We ran PET-OMat-S (machine-learned potential) on tetragonal TiFe3Ga2 [P4/mmm, no. 123] and found that its bulk elastic modulus is 140 GPa.